Computed values

BaPbAl₄O₂(BO₃)₄ [P1̄] by r²SCAN => ΔHf -2.83 eV per atom
Sr₃PbSe₄ [Pm3̄m] by r2SCAN+rVV10 => ΔHf -1.96 eV per atom